{"formula": "NiCo2SnO6", "sg": "R3, no. 146", "xc": "r2SCAN+U+rVV10", "volume [Å^3/atom]": 10}
{"formula": "SrCaSn", "sg": "Pnma, no. 62", "xc": "r2SCAN", "ρ [g/cm3]": 3.90, "formation energy with respect to competing phases [meV/atom]": -36, "cohesive energy [eV per atom]": 3.18}
{"formula": "NbO(CO3)", "sg": "P42/mnm, no. 136", "xc": "r2SCAN+rVV10", "ΔE_f [eV per atom]": -1.9}
{"formula": "Ti2MoAs5", "sg": "P-6m2, no. 187", "xc": "r2SCAN+rVV10", "ΔE_f [eV per atom]": -0.5}
{"formula": "Cu2RuS3", "sg": "C2/m", "xc": "r2SCAN+rVV10", "magnetization M [μ_B/atom]": 0.0}
{"formula": "Cs2HgS2", "sg": "C2/m, no. 12", "xc": "r2SCAN+rVV10", "B_0 [GPa]": 13}
{"formula": "Ga2HfO3", "sg": "P21/c", "xc": "r2SCAN", "volume [Å^3/atom]": 14}
{"formula": "MgZn2Be2Te5", "sg": "P-3m1, no. 164", "xc": "r2SCAN+rVV10", "magnetization M [μ_B/atom]": 0.0}
{"formula": "CaSn2Se4F2", "sg": "Aea2, no. 41", "xc": "r2SCAN", "ρ [g/cm3]": 5.12, "formation energy with respect to competing phases [meV/atom]": 296, "cohesive energy [eV per atom]": 3.68}
{"formula": "Lu3B5O12", "sg": "Pmna, no. 53", "xc": "r2SCAN", "magnetization M [μ_B/atom]": 0.0}
{"formula": "Y2MgO4", "sg": "Pnma, no. 62", "xc": "r2SCAN", "volume [Å^3/atom]": 12}
{"formula": "Mg4In2O6(O2)", "sg": "P21/c", "xc": "r2SCAN", "ΔE_f [eV per atom]": -2.3}
{"formula": "Ti3Ta3Mn6Ge5Si", "sg": "Pm, no. 6", "xc": "r2SCAN", "shear modulus [GPa]": 89, "tensile modulus [GPa]": 222}
{"formula": "SrSeS2(211)", "sg": "P-421m, no. 113", "xc": "r2SCAN+rVV10", "specific surface energy [J/m²]": 0.6}
{"formula": "(O2)6Al12(F2)F46", "sg": "P-1", "xc": "r2SCAN+rVV10", "ρ [g/cm3]": 2.80, "formation energy with respect to competing phases [meV/atom]": 15, "cohesive energy [eV per atom]": 4.32}
{"formula": "V3Se4", "sg": "P63/m, no. 176", "xc": "r2SCAN", "magnetization M [μ_B/atom]": 0.0}